GeHg2Te4 (I-4, No. 82) (under biaxial strain of -3% in the (100) plane, other dimensions fixed) was studied in DFT (r2SCAN), where its total energy per atom referenced to zero strain equals 13.27 meV per atom and its average in-plane stress (σ_xx + σ_yy)/2 (tensile > 0) equals -2.217 GPa.
Sc5Co (C2/m) (-0.5% biaxial strain in the (001) plane) was studied in DFT (r2SCAN), where its density of electronic states g(E) within roughly 0.2 eV on either side of the Fermi level equals 1.209 states/eV per atom, its total energy per atom referenced to zero strain equals 0.559 meV per atom and its average in-plane stress (σ_xx + σ_yy)/2 (tensile > 0) equals -0.685 GPa.
Al2CoPt2 (Imm2, No. 44) (cell parameters taken from CoAg2Al2) was studied in mBEEF, where its density of electronic states g(E) within roughly 0.2 eV on either side of the Fermi level equals 0.409 states/eV per atom, its spin polarization ratio near the Fermi energy equals -27.74 % and its largest local magnetic moment (spin contribution) equals 1.638 Bohr magnetons.
BrClI4Zr2 (Pm, No. 6) (1.5 GPa) was studied in HSE12s, where its computed electronic band gap equals 0.64 eV.
Within DFT-PBEsol, CuFO (C2/m, No. 12) is found to have a ΔH_f of -0.71 eV per atom.
Within DFT-PBEsol, GaMnNbRu (F-43m, No. 216) is found to have an atomic volume of 13.7 Å³/atom.
Within DFT (r2SCAN), Cr6InSi (Pm-3) (+2% biaxial strain in the (001) plane) is found to have a D_calc of 7.363 g cm⁻³, a mean distance to the closest neighbouring atom of 2.120 Å, a shortest Si–X distance (X in the first shell) of 2.503 Å, a d_max from Si to its first coordination shell of 2.561 Å and a lattice strain Δd/d_0 of the (001) planes of -1.253 %.
Within rVV10, GeRu (C2/m, No. 12) is found to have an atomic volume of 16.0 Å³/atom.